{"formula": "Mg2Bi2S4BrCl", "sg": "Cm", "xc": "HSE", "enthalpy of formation [eV/atom]": -1.07}